Calculated properties

Calculations on a free-standing 0.61 nm thick (100) film of Al3Sc [Pm-3m] (3 atomic layers, both faces Al-terminated, with 6 H atoms/nm² adsorbed in an ordered layer on the top face) with RPBE on rescaled r²SCAN geometries yield a Fermi-level DOS normalized per conductor atom of 0.520 states/(eV atom). With DFT-r2SCAN, we obtain for the lithium interstitial in c-BN a Bader charge of the Li atom in charge state +1 of 0.81 e. With DD-r²SCAN, we obtain for Co on Zr's site in monoclinic ZrO2 [P21/c] (net spin 4 μB at charge +1 and 5 μB at charge 0) (remark: the same atoms are lower as another defect; the spin is unsure; from an extrapolated curve; such values missed their lab check) an energy released on relaxing charge state +1 from the equilibrium geometry of charge state 0 to its own of 0.86 eV and a HR factor, q = +1, starting at the q = 0 geometry of 19. Calculations on O on Se's site in free-standing monolayer GeSe (puckered) with r²SCAN+rVV10 (remark: not checked against measurements) yield a formation enthalpy of the neutral defect with respect to O$_{2}$(g) and Se(s) of -1.49 eV. With transition-state theory on r²SCAN+rVV10, we obtain for the reaction Ru(tmm)(CO)3 → Ru(tmm)(CO)2* + CO* (Ru(tmm)(CO)3 = tricarbonyl(trimethylenemethane)ruthenium) at a full inhibitor layer of trichloro(propyl)silane (bound by Si(nPr)Cl3 → SiC3H7Cl* + 2 Cl*; 1.3 per nm²) on bare (0001) face of ruthenium (1.57 nm² periodic slab, gas held at 10 Pa) (remark: not checked against measurements; a higher saddle may lie on the way; the inhibitors move aside, over an unknown barrier; with estimated vibrations) a log10(k$_{rev}$/s⁻¹) at 250 °C of 10.3 and a base-10 logarithm of the reactive sticking coefficient, 250 °C of 0.0. Calculations on Sn_3 on the α-cristobalite SiO$_{2}$(101) surface, surface F concentration 4.9 nm⁻² (most favorable stacked or standing-up configuration) with r²SCAN+rVV10 yield a min. d(Sn–Sn), intracluster of 2.75 Å, a closest contact with a surface O atom of 3.54 Å, a Q$_{Bader}$ of the cluster of 0.09 e, a Hirshfeld-partitioned net spin moment on the supported cluster of 0.1 μB and an adhesion energy from a single-point free-cluster reference at the supported geometry (positive if bound) of 0.34 eV. Calculations on β-Ga$_{2}$O$_{3}$ (space group C2/m) doped with 3.2×10²¹ cm⁻³ Zr (8.33% substitution on the Ga sublattice) (charge-neutral periodic doping, site bonded to 6 oxygen atoms, cell fixed to the undoped r2SCAN lattice, no spin-orbit interaction) with LAK on r²SCAN geometries (remark: not checked against measurements) yield a cell volume times rms matrix element of the dopant potential between conduction states separated by 0.87 Å⁻¹ and lying 1.74 eV from the band edge of 23 eV Å³. With DFT-PBEsol, we obtain for the band of the Si-H stretch of SiH bonded to three Si (one mode per cell) at the reacting site after the step GeH4(g) → GeH3* + H* (at an adatom and the nearest rest atom (bare Si and bare Si)) on clean Si(111)-2×2 with adatoms (1.5 nm² supercell) (remark: not checked against measurements; the product may have lower forms) an out-of-plane IR intensity per cell of 4.8 km/mol. With CCSD(T)//ωB97X-D3(BJ), we obtain for the HfH$_{2}$Cl⁻ + H dissociation channel of electron attachment to an isolated HfH$_{3}$Cl molecule (remark: not checked against measurements) a 0 K thermochemical threshold energy of 2.45 eV. With DFT-r2SCAN, we obtain for Si on Al's site in theta-Al2O3 [C2/m] (in its lowest form at each charge) (remark: not checked against measurements) an algebraically smallest eigenvalue of P$_{ij}$, the elastic dipole tensor, in the -1 charge state with E$_{F}$ at the valence-band edge (positive if the crystal expands) of -3.3 eV, an elastic dipole tensor, middle principal component, q = -1, E$_{F}$ at VBM, positive if the defect expands the lattice of 6.2 eV and a P$_{1}$ in the -1 charge state for E$_{F}$ = E$_{v}$ (elastic dipole principal values ordered P$_{1}$ ≥ P$_{2}$ ≥ P$_{3}$, positive for dilatation of the crystal) of 12.2 eV. Calculations on one H2O molecule in hydrogenated amorphous silicon carbonitride (SiCN:H) with 21% H (modelled as Si46N32C26H28) (at one cell's bottleneck, in a ring of 11 Si, 5 C and 6 N atoms, centred 1.71 Å from the nearest atom of the undisturbed glass, closest contact H to H 1.60 Å) with PBE0-D3(BJ) on r²SCAN+rVV10 geometries (remark: not checked against measurements; the glass is a bond-switching model; for the intact gas, which may also react with the glass) yield a permeation barrier (highest point on the lowest-barrier path through the glass, relative to the free gas) of -0.06 eV and an activation energy for diffusion, from the most stable site to the top of the easiest path through the glass of 1.15 eV. With r²SCAN on r²SCAN+rVV10 geometries, we obtain for one N2 molecule in amorphous organosilicate dielectric (SiCOH) averaging 0.67 methyl groups per silicon atom (simulated as Si$_{27}$C$_{18}$O$_{45}$H$_{54}$) (lowest-energy site in one cell, centered 2.72 Å from the nearest atom of the pristine glass, shortest contact N–H 2.64 Å) (remark: not checked against measurements; the glass is a bond-switching model) a binding energy of the dissolved species in the host (free gas as zero, negative if bound) of -0.02 eV.